the sublimation 1/2 Mg2(C9H20NSi)4(s) → MgC18H40N2Si2(g) (C9H20NSi has SMILES C[Si](C)(C)[N-]C1CCCCC1) (molecular crystal in the P-1 structure, primitive cell of 1 formula unit) was studied in rev-vdW-DF2 (remark: this method missed its lab check on differences between like compounds), where its change in zero-point energy on sublimation equals -8.7 kJ/mol. An ordered monolayer of the phosphonic acid C11H26NO3P (R-PO(OH)2 → RPO3H* + H*, R = 11-aminoundecyl, H* on a surface anion) on bare rutile TiO2(110) was studied in rev-vdW-DF2 (remark: not checked against measurements; sensitive to the slab's thickness; a small difference, which magnifies errors; at one density or more, not every molecule is bonded to the surface; at one density or more, protons moved, so the layer isn't quite the equation's product), where its reaction energy per added molecule (on going from 3.49 to 5.23 per nm², negative if favourable) equals -1.8 eV. Within r²SCAN ΔSCF on r²SCAN+rVV10 geometries, a surface Al atom (bonded to 3 O, and to F of the adsorbate; 0.3 Å above the adsorbate-free surface's top heavy atom; one of 3 alike) beside the adsorbed product of the step WF5* → WF4* + F* (earlier: WF6 dissociates at its bond to F) on bare α-Al2O3(0001) (coverage 0.73 per nm²) (remark: its lab check passed, but had no case like this; its calibration, in a metal, may not carry over; the product may have lower forms) is found to have a core-level Al 2p3/2 binding energy (from the vacuum level of the adsorbate-free surface, calibrated to one measured line) of 79.43 eV. Within one-shot HSE06 on r²SCAN+rVV10 orbitals and geometries, a nonpolar o-phase (Pbcn) ZrO2 (011) film with 8 layers of metal ions and vacuum on both sides (Miller indices referred to a 5.0 × 5.6 × 5.2 Å cell, clean surface) (remark: not checked against measurements; the Pbcn crystal isn't quite a minimum; it may have no barrier to the lower form; only metastable) is found to have a surface energy (mean of both faces) of 1.6 J/m2.